r2SCAN+rVV10 with HSE06 band edges predicts that LaOF(101) (P4/nmm) with a Bi2S3(100) (Pnma) overlayer, lattice match 2 has a valence band step from LaOF to Bi2S3 of 1.12 eV and a conduction band step from LaOF to Bi2S3 of -3.65 eV.
HSE06 + SOC gives the In0.375Ga0.625As–In0.5Al0.125Ga0.375As0.8125Sb0.1875 heterointerface grown on InP(001) a conduction band step from In0.375Ga0.625As to In0.5Al0.125Ga0.375As0.8125Sb0.1875 of 0.165 eV, a valence band step from In0.5Al0.125Ga0.375As0.8125Sb0.1875 to In0.375Ga0.625As of -0.115 eV, a calculated Eg(In0.375Ga0.625As) of 0.602 eV and a calculated Eg(In0.5Al0.125Ga0.375As0.8125Sb0.1875) of 0.651 eV.
r2SCAN+rVV10 with HSE06 band edges predicts that the Tl(0001)/single-layer Bi2Te3 junction (remark: this method failed a lab check: a barrier's change between two contacts, against spectra) has a Schottky barrier to the valence band of 1.50 eV.
HSE06 with r2SCAN's spin-orbit shift predicts that a bilayer with PtSTe on top of WSSe has a calculated Eg(WSSe) of 1.90 eV and a calculated Eg(PtSTe) of 1.23 eV.
r2SCAN gives the (11-26) surface of GaNbF6 (R-3) a γ_surf of 0.0 J/m2.
r2SCAN+rVV10 gives the In(110) (I4/mmm)/PdCu3(100) (Pm-3m) interface, lattice match 2 a work of separation per unit area of 2.49 J/m2, a smallest cross-interface atomic separation of 2.52 Å and a Φ(In) − Φ(PdCu3) of -0.942 eV.
r2SCAN+rVV10 gives Pbam PbZrO3(001) on F-43m ZnSe(110) a work of separation per unit area of 0.697 J/m2, a smallest cross-interface atomic separation of 2.02 Å and an interface dipole potential step ΔV of -1.65 eV.
r2SCAN+rVV10 gives the CoPt(001) (P4/mmm)/La(0001) (P63/mmc) interface a work of separation per unit area of 3.93 J/m2, a smallest cross-interface atomic separation of 2.71 Å and a Φ(CoPt) − Φ(La) of 1.88 eV.
Experiment gives the interface of AlAs with GaAs a valence band offset of 550 meV (GaAs's edge is the higher, approximate value). Experiment gives the interface of GaAs with AlAs a conduction band offset of 0.29 eV (AlAs's edge is the higher, 300 K). HSE06 + SOC predicts that the GaAs–AlAs heterointerface grown on In0.1875Al0.8125As(001) has a conduction band step from GaAs to AlAs of 0.205 eV, a valence band step from AlAs to GaAs of 0.600 eV, a calculated Eg(GaAs) of 1.07 eV and a calculated Eg(AlAs) of 1.87 eV.
HSE06 + SOC predicts that In0.25Al0.1875Ga0.5625As/In0.1875Al0.3125Ga0.5As0.75Sb0.25 on GaAs(001) has a conduction band step from In0.25Al0.1875Ga0.5625As to In0.1875Al0.3125Ga0.5As0.75Sb0.25 of 0.226 eV, a valence band step from In0.1875Al0.3125Ga0.5As0.75Sb0.25 to In0.25Al0.1875Ga0.5625As of -0.367 eV, a calculated Eg(In0.25Al0.1875Ga0.5625As) of 1.26 eV and a calculated Eg(In0.1875Al0.3125Ga0.5As0.75Sb0.25) of 1.12 eV.
r2SCAN+rVV10 predicts that I4/mmm K2HgO2(001) on Fm-3m SrS(100) has a work of separation per unit area of 0.283 J/m2, a smallest cross-interface atomic separation of 2.51 Å and an interface dipole potential step ΔV of -1.23 eV.
r2SCAN+rVV10 gives the Cu3Au(111) (Pm-3m)/Nb4AlC3(0001) (P63/mmc) interface a work of separation per unit area of 3.91 J/m2, a smallest cross-interface atomic separation of 2.61 Å and a Φ(Cu3Au) − Φ(Nb4AlC3) of 0.258 eV.
r2SCAN predicts that a TiSi3 gate on a-HfO2 (remark: a learned potential made the glass) has a work function of the separated electrode of 4.32 eV and an unrelaxed Wad of 1.82 J/m2.
r2SCAN predicts that Rh2SiZr (Cmcm) has a net spin moment of 0.0 μB per atom.
r2SCAN+rVV10 predicts that monolayer PtSe2 on ZrSiSe has a work per unit area to rigidly separate the interface of 0.283 J/m2, an interfacial spacing of 3.35 Å, a work function Φ of the contact of 4.90 eV and a shift of the vacuum level caused by the 2D overlayer of 0.155 eV.
r2SCAN+rVV10 with HSE06 band edges predicts that MoSTe on Mo0.25W0.75Te2 has a conduction band step from Mo0.25W0.75Te2 to MoSTe of 0.320 eV.